Calculations on the (010) facet of P₄N₆O in Pnnm (film thickness 3.4 Å) with DFT-PBEsol yield a valence band maximum below the vacuum level of 5.99 eV.
Calculations on the (010) surface of MgCdSSe in Pmc21 (7.2 Å film) with HISS yield a valence band maximum below the vacuum level of 7.06 eV.
With DFT-PBEsol, we obtain for the (0001) facet of phenacite-type Ge₃N₄ (film thickness 7.7 Å) a valence band maximum below the vacuum level of 5.98 eV.
With DFT-r2SCAN, we obtain for the (112̄0) facet of BiHgRbBr₆ in P312 (film thickness 11.0 Å) a valence band maximum below the vacuum level of 6.99 eV.
With BEEF-vdW, we obtain for the (100) facet of VCoO₄ in C2/m (film thickness 11.0 Å) a valence band maximum below the vacuum level of 7.97 eV.
With DFT-r2SCAN, we obtain for the (100) facet of BaSrCdPBi in Cmc2₁ (film thickness 9.2 Å) a valence band maximum below the vacuum level of 3.46 eV.
Calculations on the (110) surface of K2NiO2 in I4/mmm (8.3 Å film) with DFT-HSE06 yield a valence band maximum below the vacuum level of 5.15 eV.
With DFT-r2SCAN, we obtain for the (101̄0) facet of HgPo in P3₁21 (film thickness 5.3 Å) a valence band maximum below the vacuum level of 4.59 eV.